DFT results

Crystal	Case	Method	Remark	Harmonic vibrational wavenumber ν̃ [1/cm]	Harmonic wavenumber after deuteration (H → D) [1/cm]
(101)-oriented alpha-cristobalite SiO2 with 4.9 Q3 Si-OH surface sites per nm²	band of the antisymmetric Hf-N stretch of N bonded to two C and Hf (mixed with the rock of CH3 bonded to N; symmetric N-C stretch of CH3 bonded to N; one mode per cell) at the reacting site after the step Ge-O-H* + Hf(NMe2)4 → Ge-O-Hf(NMe2)3* + HNMe2 (earlier: GeCl4 binds at O-H and loses Cl as HCl, then H2O replaces the grafted group's Cl with OH, releasing HCl (three times)), 1.6 nm² cell	r2SCAN+rVV10	such values missed their lab check in r2SCAN+rVV10; the product may have lower forms	539	483